PdLaGe [No. 109] (element: Pd) was studied in r2SCAN, where its γ (most stable face and termination) equals 1.04 J/m2 and its proportion of palladium on the lowest-energy crystal face as viewed from above equals 24 %.
Cu₆CsP₂ [No. 123] was studied in r2SCAN, where its γ (most stable face and termination) equals 0.32 J/m2.
WTa₁₄Ti₂Si₄B₁₈ [No. 65] (element: Si) was studied in r2SCAN, where its γ (most stable face and termination) equals 2.69 J/m2, its work function Φ for the most stable facet and termination equals 4.51 eV and its proportion of silicon on the lowest-energy crystal face as viewed from above equals 78 %.
PdSrBN [No. 129] was studied in r2SCAN, where its γ (most stable face and termination) equals 0.64 J/m2.